InScSe4Zn (Imma) / r²SCAN+rVV10 / enthalpy of formation -1.16 eV per atom
HfRu2Te6 (Pm) / r²SCAN+rVV10 / enthalpy of formation -0.57 eV per atom
Ag4Ti (I4/m) / r2SCAN / enthalpy of formation 0.05 eV per atom
AgNSZr (Pmmn) / r2SCAN / enthalpy of formation -1.23 eV per atom
Mg4N4Ta (R-3m) / r2SCAN / enthalpy of formation -0.95 eV per atom
Zn2PN3 (Cc) / r2SCAN / enthalpy of formation -0.52 eV per atom
V3P (P42/n), no spin / r2SCAN / enthalpy of formation -0.74 eV per atom
AlBi2O5 (Cc) / r²SCAN+rVV10 / enthalpy of formation -1.85 eV per atom
Ag3O4PdY (R3) / r²SCAN+rVV10 / enthalpy of formation -1.26 eV per atom
S4Si3 (C2) / r²SCAN+rVV10 / enthalpy of formation -0.61 eV per atom
AlMn3V2 (P-3m1) / LDA / enthalpy of formation -0.28 eV per atom
CaY2S4 (I-4m2) / r²SCAN+rVV10 / enthalpy of formation -2.36 eV per atom
MgMn4Ge3 (Ama2) / r2SCAN / enthalpy of formation -0.17 eV per atom
F4O3TaV (Cc) / r2SCAN / enthalpy of formation -3.05 eV per atom
MgBe2As2 (P-3m1) / r2SCAN / enthalpy of formation -0.44 eV per atom
BiNbO5 (Immm) / r²SCAN+rVV10 / enthalpy of formation -1.73 eV per atom
CPt (P312) / r²SCAN+rVV10 / enthalpy of formation 0.10 eV per atom
Ca3CuN3Ni2 (Cccm) / PBEsol / enthalpy of formation -0.68 eV per atom
GaGeNb3 (Pmc2_1) / r2SCAN / enthalpy of formation -0.51 eV per atom
GeLa2Te4 (Cmcm) / r²SCAN+rVV10 / enthalpy of formation -1.34 eV per atom
HfO6Ti2 (Pbcn) / r²SCAN+rVV10 / enthalpy of formation -3.54 eV per atom
Ni2Sc2Si3 (Cmcm), ISPIN = 1 / r2SCAN / enthalpy of formation -0.83 eV per atom
SrCu2O2 (I41/amd), no spin / r2SCAN / enthalpy of formation -1.52 eV per atom
Mg3N2Se2V (P2_1/c) / r²SCAN+rVV10 / enthalpy of formation -1.24 eV per atom
CoFe3Ta2 (P6_3/mmc) / r2SCAN / enthalpy of formation -0.09 eV per atom
B8Ti3W4 (Imm2) / r2SCAN / enthalpy of formation -0.76 eV per atom
Nb3TcO10 (C2/m) / r2SCAN / enthalpy of formation -2.50 eV per atom
AsCuInO5 (C2/c) / r²SCAN+rVV10 / enthalpy of formation -1.38 eV per atom
In2MgN4Si (Pna2_1) / r2SCAN / enthalpy of formation -0.68 eV per atom
ScCr2Co (P4mm) / r2SCAN / enthalpy of formation -0.10 eV per atom
GeNb2O7 (Cm) / r²SCAN+rVV10 / enthalpy of formation -2.53 eV per atom
CoTa2Zn (C2/m), ISPIN = 1 / r2SCAN / enthalpy of formation -0.07 eV per atom